Computed values

| compound | symmetry | system | theory | mean tensile surface stress (τ11 + τ22)/2 [N/m] |
|---|---|---|---|---|
| Li5In4 intermetallic | P-3m1, No. 164 | (10-11) face, terminated by Li over In, Li and In | r2SCAN | 1.3 |
| MnPd3Pt2 intermetallic | Cmmm, No. 65 | (131) face, terminated by MnPd3Pt2 over MnPd3Pt2 | r2SCAN | 2.6 |
| MoRu3 intermetallic | Pmmn, No. 59 | (001) face, terminated by 2 Ru over MoRu | r2SCAN | 3.0 |
| CsCl-type AgYb | - | (111) face, terminated by half a plane of Ag over Yb | r2SCAN | 0.9 |
| calcium nickel oxide Ca2NiO4 | I4/mmm, No. 139 | (101) face, terminated by half a plane of NiO over O | r2SCAN | 0.3 |
| ReOF4 | C2/c | (001) surface, ending in O over F and ReF2 | r2SCAN+rVV10 | 0.1 |
| cobalt nickel arsenide CoNiAs4 | P2/m, No. 10 | (100) face, terminated by half a plane of Ni over As | r2SCAN | 0.7 |
| cesium gallium oxide Cs9GaO4 | I4/mcm, No. 140 | (110) face, terminated by half a plane of Cs over Cs | r2SCAN+rVV10 | 0.1 |